Q: What does DFT (r2SCAN) give for a (110)-oriented surface of Nb₃Ru₄Al (No. 123) (8.7 Å film)?
A: The mean nearest-neighbour distance is 2.590 Å, the extent of the slab's atomic coordinates along the surface normal is 6.922 Å and the separation of the closest pair of atoms is 2.474 Å.

Task: estimate the DFT (r2SCAN) result for the (11-20) surface of Cs2LiCrBr6 (P-3m1) (11.2 Å film).
Answer: mean nearest-neighbour distance 2.741 Å, extent of the slab's atomic coordinates along the surface normal 11.07 Å and separation of the closest pair of atoms 2.483 Å

Task: estimate the DFT (r2SCAN) result for the (110) surface of Ti5Ru (P4/mmm) (8.5 Å film).
Answer: mean nearest-neighbour distance 2.626 Å, extent of the slab's atomic coordinates along the surface normal 6.387 Å and separation of the closest pair of atoms 2.550 Å

Q: What does DFT (PBEsol) give for the (110) surface of CoTi2Se4 (C2/m) (10.0 Å film)?
A: The mean nearest-neighbour distance is 2.397 Å, the extent of the slab's atomic coordinates along the surface normal is 9.346 Å and the separation of the closest pair of atoms is 2.323 Å.